DFT results

| Compound | Symmetry | Functional | Remark | Magnetic moment [μB per atom] |
|---|---|---|---|---|
| KBrCl4 | P-1 | DFT (r2SCAN) | - | 0.00 |
| BeCaC | P21/c | r2SCAN+rVV10 | - | 0.00 |
| TlPd3O4 | Fm-3m | DFT (r2SCAN) | - | 0.00 |
| RbSO2F | Cm | DFT (r2SCAN) | - | 0.00 |
| plattnerite (PbO2) | - | rev-vdW-DF2 | - | 0.00 |
| AgNa2RbO2 | Pnnm | DFT (r2SCAN) | - | 0.00 |
| CsYTe2 | R3m | r2SCAN+rVV10 | - | 0.00 |
| HfHgO3 | R-3c | DFT (r2SCAN) | - | 0.00 |
| Cu3Na3P2 | Cmcm | r2SCAN+rVV10 | - | 0.00 |
| ordered Sr3Mg0.5Cd0.5 | P4/mmm | DFT (r2SCAN) | - | 0.00 |
| beta-K2CO3 | C2/c | hybrid DFT (HSE06) | - | 0.00 |
| CdSc3C | Pm-3m | DFT (PBEsol) | the magnetic order is undecided | 0.16 |
| Pr2ONI | I-4m2 | DFT (r2SCAN) | 4f moments left out | 0.00 |
| YSrSb | I4/mmm | r2SCAN+rVV10 | the magnetic order is undecided | 0.25 |
| PtSr | Cmcm | r2SCAN+rVV10 | - | 0.00 |
| Ga2CaS4 | Cccm | DFT (r2SCAN) | - | 0.00 |